Calculated properties

Crystal; Symmetry; Case; Theory; Result
Al5NAsP2Sb; Cm; -; SevenNet-l3i5 (machine-learned potential); "transverse speed of sound in a polycrystal 3.138 km/s; elastic Debye temperature 383.9 K"
LiY2C3O9F; P-6m2; -; vdW-DF2; calculated band gap 3.79 eV
AgZn2GaTe4; I-42m; -; MACE-MPA-0 (machine-learned potential); "elastic constant C44 23.90 GPa; Poisson's ratio (Hill average) 0.317; longitudinal speed of sound in a polycrystal 3.385 km/s; transverse speed of sound in a polycrystal 1.754 km/s; elastic Debye temperature 186.5 K"
Zn2CdAl2; I4/mmm; using the Zn2InAl2 cell parameters; DFT-PBEsol; "density of states within about 0.2 eV of the Fermi level 0.407 states/eV per atom; Drude plasma energy (mean over directions) 8.432 eV; Drude plasma energy (in the basal plane) 8.864 eV; Drude plasma energy (along c) 7.492 eV; resistivity times mean free path, ρλ (mean over directions) 7.898 10⁻¹⁶ Ω m²; resistivity times mean free path, ρλ (in the basal plane) 7.468 10⁻¹⁶ Ω m²"